Within HSE06@PBE, MgZnCl4 [#12] (-1.6% (100) biaxial strain) is found to have a calculated bandgap of 5.95 eV.

Within RPBE, B2 iron monosilicide is found to have a calculated bandgap of 0.00 eV. In experiments on FeSi (cubic), the band gap is 0.06 eV (approximate, at or below 100 K; gap disappears on warming).